Calculated properties

Formula; Space group; Case; Theory; Remark; Formation energy [eV]
HgZn4S3Te2; No. 8; neutral Zn vacancy defect (next to 4 S), 30-atom cell, from the pure elements; DFT-PBEsol; -; 2.92
ordered Sc0.875Al0.125N; No. 10; neutral Sc vacancy defect (site 3 of 5), 32-atom cell, from the pure elements; r²SCAN+rVV10; doubtful: it includes the strain energy of another functional's geometry; 10.54
AuSn2Sb; No. 160; neutral Au vacancy defect, 28-atom cell, from the pure elements; MS-B86bl; doubtful: it includes the strain energy of another functional's geometry; 0.73
HfCoAl5; No. 123; neutral Al antisite on the Hf site, 28-atom cell, from the pure elements; DFT-PBEsol; -; 2.20
scandium monotelluride; No. 129; neutral Te self-interstitial, 32-atom cell, Sc-rich; optB88-vdW; doubtful: it includes the strain energy of another functional's geometry; 4.70
SrAg3Ga9; No. 2; neutral Ga vacancy defect (site 5 of 5), 26-atom cell, from the pure elements; DFT-r2SCAN; -; 0.10
UVC2; No. 62; neutral U vacancy defect, 32-atom cell, from the pure elements; DFT-r2SCAN; -; 5.70
K2ThF6; No. 189; neutral F vacancy defect (10-fold site), 27-atom cell, from the pure elements; DFT-HSE06; doubtful: it includes the strain energy of another functional's geometry; 6.55
ScGa2AlN4; P-4m2; neutral Sc-on-Al antisite, 32-atom cell, from the pure elements; DFT-PBEsol; -; 0.05
MgNi9Sb2; No. 123; neutral Ni antisite on the Mg site, 48-atom cell, from the pure elements; SevenNet-0 (machine-learned potential); -; 0.69
La2Ni4AgSi3; No. 115; neutral Ni antisite on the La site, 30-atom cell, from the pure elements; DFT-PBEsol; -; 3.45
YAlSn2; No. 123; neutral Al antisite on the Sn site, 32-atom cell, from the pure elements; DFT-HSE06; doubtful: it includes the strain energy of another functional's geometry; 0.08
Zn2SnSe4; No. 111; neutral Se vacancy defect, 28-atom cell, from the pure elements; DFT-PBEsol; -; 1.60
Ca2RhPt3Ga4; No. 115; neutral Pt vacancy defect (4-fold site), 30-atom cell, from the pure elements; DFT-PBEsol; -; 2.07
SrTiF5; No. 15; neutral F self-interstitial, 28-atom cell, from the pure elements; DFT-r2SCAN; -; -3.73
PbGe2Br6; R-3m; neutral Ge vacancy, 36-atom cell, from the pure elements; r²SCAN+rVV10; doubtful: the cells may differ in a second way, such as a distortion that only some of them made, so their differences needn't come from the stated change; 2.07